Computed values

potassium palladium aluminum bromide (KPdAlBr6) (P21/m, monoclinic) by r2SCAN+rVV10 -> density 3.78 g/cc, cohesive energy (E_coh) 3.13 eV atom⁻¹
rubidium scandium titanium chloride (Rb2ScTiCl6) (P-3m1, trigonal) by r2SCAN+U -> density 2.88 g/cc, signed distance to the hull of all other phases (positive above) 54 meV per atom
cesium copper iron fluoride (Cs2CuFeF6) (Fm-3m, cubic) by r2SCAN+U -> density 5.25 g/cc
nickel iron fluoride (NiFeF5) (C2, monoclinic) by r2SCAN+U -> density 4.32 g/cc, signed distance to the hull of all other phases (positive above) 55 meV per atom
barium manganese niobium oxide (Ba4Mn2Nb2O11) (C2/m, monoclinic) by r2SCAN+U -> density 6.08 g/cc, signed distance to the hull of all other phases (positive above) 13 meV per atom
zirconium osmium telluride (Zr2OsTe2) (P-3m1, trigonal) by r2SCAN+rVV10 -> density 7.97 g/cc, signed distance to the hull of all other phases (positive above) 482 meV per atom, cohesive energy (E_coh) 5.52 eV atom⁻¹, electronic density of states at the Fermi level N(EF) 0.34 per eV per atom
rubidium lanthanum fluoride (Rb3LaF6) (P-3m1, trigonal) by r2SCAN -> density 4.12 g/cc, signed distance to the hull of all other phases (positive above) 28 meV per atom, cohesive energy (E_coh) 4.67 eV atom⁻¹
cesium strontium gadolinium telluride (CsSr2GdTe4) (I4/mmm, tetragonal) by r2SCAN+rVV10 -> density 5.26 g/cc, cohesive energy (E_coh) 4.05 eV atom⁻¹
La-Mg-Ag compound LaMg2Ag (F-43m, cubic) by r2SCAN -> density 5.00 g/cc, cohesive energy (E_coh) 2.75 eV atom⁻¹, electronic density of states at the Fermi level N(EF) 0.43 per eV per atom
tungsten manganese boride (WMnB) (P4/m, tetragonal) by r2SCAN -> density 12.45 g/cc, signed distance to the hull of all other phases (positive above) 128 meV per atom, cohesive energy (E_coh) 6.03 eV atom⁻¹, electronic density of states at the Fermi level N(EF) 0.47 per eV per atom
lanthanum manganese copper germanide (LaMnCuGe2) (P4/nmm, tetragonal) by r2SCAN -> density 7.06 g/cc, signed distance to the hull of all other phases (positive above) 9 meV per atom, cohesive energy (E_coh) 4.38 eV atom⁻¹, electronic density of states at the Fermi level N(EF) 0.42 per eV per atom
B2 RhAl (Pm-3m) by r2SCAN -> density 8.17 g/cc, cohesive energy (E_coh) 5.68 eV atom⁻¹, electronic density of states at the Fermi level N(EF) 0.217 per eV per atom [experimental value: density = 8.1 g/cm³ (X-ray)]
lithium thallium silver telluride (LiTl2AgTe2) (P-4m2, tetragonal) by r2SCAN+rVV10 -> density 7.54 g/cc, cohesive energy (E_coh) 2.90 eV atom⁻¹
lithium cadmium manganese nitride (Li2CdMn4N4) (Pmm2, orthorhombic) by r2SCAN -> density 4.83 g/cc, signed distance to the hull of all other phases (positive above) 174 meV per atom, cohesive energy (E_coh) 3.68 eV atom⁻¹, electronic density of states at the Fermi level N(EF) 0.09 per eV per atom
Eu2Hf2O7 (europium hafnate) (P-4m2, tetragonal) by r2SCAN -> density 8.54 g/cc, signed distance to the hull of all other phases (positive above) 296 meV per atom, cohesive energy (E_coh) 6.62 eV atom⁻¹
BaGeF6 (R-3m) by r2SCAN -> density 4.85 g/cc, signed distance to the hull of all other phases (positive above) -123 meV per atom, cohesive energy (E_coh) 4.74 eV atom⁻¹ [experimental value: density = 4.56 g/cm³]
TiCrLaBaO6 (F-43m, cubic) by r2SCAN+U -> density 6.41 g/cc, signed distance to the hull of all other phases (positive above) 37 meV per atom
sodium silver sulfide (NaAg3S2) (C2/m, monoclinic) by r2SCAN+rVV10 -> density 5.55 g/cc, signed distance to the hull of all other phases (positive above) 54 meV per atom, cohesive energy (E_coh) 3.19 eV atom⁻¹
potassium europium tungsten oxide (KEuW2O6) (Fm-3m, cubic) by r2SCAN -> density 8.83 g/cc, signed distance to the hull of all other phases (positive above) 85 meV per atom, cohesive energy (E_coh) 6.06 eV atom⁻¹, electronic density of states at the Fermi level N(EF) 0.26 per eV per atom
Cu-Pb-Sn compound Cu8PbSn (Cmcm, orthorhombic) by r2SCAN -> density 9.17 g/cc, signed distance to the hull of all other phases (positive above) 46 meV per atom, cohesive energy (E_coh) 3.68 eV atom⁻¹, electronic density of states at the Fermi level N(EF) 0.31 per eV per atom
YPtGa (Pnma) by PBE -> density 9.90 g/cc, signed distance to the hull of all other phases (positive above) -68 meV per atom, cohesive energy (E_coh) 5.23 eV atom⁻¹, electronic density of states at the Fermi level N(EF) 0.55 per eV per atom
magnesium iridium arsenide (Mg4Ir7As6) (Im-3m, cubic) by PBE -> density 11.48 g/cc, signed distance to the hull of all other phases (positive above) 2 meV per atom, cohesive energy (E_coh) 4.85 eV atom⁻¹, electronic density of states at the Fermi level N(EF) 0.39 per eV per atom
Bi3EuO4Br4 (P4mm, tetragonal) by r2SCAN+rVV10 -> density 7.76 g/cc, signed distance to the hull of all other phases (positive above) 3 meV per atom, cohesive energy (E_coh) 3.93 eV atom⁻¹, electronic density of states at the Fermi level N(EF) 0.22 per eV per atom
strontium chromium osmium oxide (Sr2CrOsO6) (Fm-3m, cubic) by r2SCAN+U -> density 7.15 g/cc
HfIr (I-43m) by r2SCAN -> density 17.51 g/cc, signed distance to the hull of all other phases (positive above) 109 meV per atom, cohesive energy (E_coh) 7.69 eV atom⁻¹, electronic density of states at the Fermi level N(EF) 0.64 per eV per atom
MgBr2 (magnesium bromide) (Fd-3m, cubic), no spin by r2SCAN+rVV10 -> density 3.86 g/cc, cohesive energy (E_coh) 3.29 eV atom⁻¹ [experimental value: MgBr2 (P-3m1): density = 3720 kg/m³ (298 K), cohesive energy = 3.12 eV per atom (heats of formation)]
CdTl2I2Cl2 (I4/mmm, tetragonal) by r2SCAN -> density 5.87 g/cc, signed distance to the hull of all other phases (positive above) 7 meV per atom, cohesive energy (E_coh) 2.50 eV atom⁻¹
EuGe2-type strontium digermanide by r2SCAN -> density 5.08 g/cc, signed distance to the hull of all other phases (positive above) -46 meV per atom, cohesive energy (E_coh) 3.76 eV atom⁻¹, electronic density of states at the Fermi level N(EF) 0.09 per eV per atom
MgFeRu4Sb2 (I41/amd) by r2SCAN+rVV10 -> density 10.18 g/cc, signed distance to the hull of all other phases (positive above) -12 meV per atom, cohesive energy (E_coh) 5.09 eV atom⁻¹, electronic density of states at the Fermi level N(EF) 0.21 per eV per atom
AgF (silver fluoride) (C2/c, monoclinic) by r2SCAN -> density 7.38 g/cc, signed distance to the hull of all other phases (positive above) 11 meV per atom, cohesive energy (E_coh) 3.02 eV atom⁻¹ [experimental value: AgF (Fm-3m): cohesive energy = 136 kcal/mol, or 2.95 eV per atom (six-coordinate structure); AgF (rock salt (B1), Fm-3m): density = 7.076 g/cm³]
Li2MgTi2O6 (C2/m) by r2SCAN -> density 3.51 g/cc, cohesive energy (E_coh) 5.86 eV atom⁻¹
Heusler SnNbRu2 by PBEsol -> density 10.90 g/cc, electronic density of states at the Fermi level N(EF) 1.31 per eV per atom